formula  symmetry  case  theory  remark  result  experiment
CoNiTe2O2  P4mm  -2.4% biaxial strain in the (001) plane  DFT (PBEsol)  doubtful  strain-induced change in total energy 13.20 meV per atom  -
Nb2Ti2GeSi  P4mm  -  DFT (PBEsol)  -  N(E) within ~0.2 eV of E_F 0.646 states/eV per atom; VRH shear modulus G 82.14 GPa; VRH Young's modulus 212.8 GPa; C11 236.3 GPa; C12 170.2 GPa; C13 100.4 GPa  -
post-perovskite MgSiO3  -  -  HISS  -  theoretical E_g (direct) 8.638 eV  MgSiO3 (enstatite, Pbca): band gap = 8.8 eV (300 K, normal-incidence specular reflectance)
Cs2Al2P2S  C2/m  -1% biaxial strain in the (001) plane  HSE12s+SOC  without LO-TO splitting  highest phonon wavenumber at q = 0 (without LO–TO splitting) 453 cm⁻¹  -
Heusler MnCo2Si  -  -1% biaxial strain in the (001) plane  DFT (r2SCAN)  -  ρ 7.735 g/cc; mean NN distance 2.411 Å; smallest first-neighbour distance of manganese 2.411 Å; longest center-to-vertex distance in the Mn coordination polyhedron 2.411 Å; relative change in the (001) interplanar spacing 1.080 %  -
YZn2Ge  P4/mmm  +0.8% biaxial strain in the (001) plane  hybrid DFT (HSE06)  -  cell volume per atom 19.2 Å3/atom  -
SrBi2S6  P-31m  +2% uniaxial strain along [1-100]  SevenNet-l3i5 (machine-learned potential)  -  strain-induced change in total energy 0.718 meV per atom; σ_uniaxial (tensile > 0) 0.410 GPa  -
Li3MoO3F3  R3  -  RPA@r2SCAN  -  formation energy from the elements -2.61 eV atom⁻¹  -